## γ′-V2O5 (Pnma), temperature: 300
r²SCAN+rVV10 results
c-axis lattice thermal conductivity at 300 K from the Boltzmann transport equation with r2SCAN: 1.89 W/mK
experiment: V2O5 (Pmmn): thermal conductivity = 4.4 W/(m K) (298 K)

## Fe2GeS4 (I-42m)
HSE06 results
calculated bandgap energy: 2.57 eV
experiment: Fe2GeS4 (Pnma): band gap = 1.36 eV (direct)

## HfMg4S6 (C2/m)
r²SCAN results
atomic volume: 19.2 Å3/atom

## Li2SiAs2 (Fdd2), carriers: both
HSE06 results
HSE06 electron effective mass along the lightest direction: 0.39 m_0
largest principal electron effective mass (HSE06): 0.63 m_0
assured HSE06 electron DOS effective mass: 1.10 m_0
electron complexity factor (HSE06): 3.2
assured HSE06 conduction-band complexity factor: 3.2
minimum same-k energy spacing from the lowest conduction band to the next near the conduction band minimum in HSE06: 0.00 eV

## Pt2CaO4 (P42/mmc)
GGA-PBEsol results
bulk modulus K: 94 GPa

## InMg2LiSb4 (Pc)
r²SCAN results
atomic volume: 28.8 Å3/atom

## Sc5S4Cl2 (P-3m1), spin-orbit: if heavy
r²SCAN with the coupling to phonons results
linear specific heat coefficient γel (r2SCAN, incl. any SOC correction): 28.07 mJ/(mol K²)

## PF3 (Pnma)
BSE on r²SCAN results
P K-edge XLD: 1.56 Mb
Bethe-Salpeter exciton binding energy Eb of the first P 1s absorption peak: 6.7 eV

## Pd2RhRu4Li (P-3m1)
r²SCAN results
net spin moment: 0.00 μB/atom

## AlTaMn2 (Fm-3m)
r²SCAN results
formation enthalpy: -0.22 eV per atom

## TiVO4 (Cmmm)
GGA-PBEsol results
bulk modulus K: 230 GPa

## LiCuSi (Pnma)
r²SCAN results
elastic shear modulus: 37 GPa
E: 94 GPa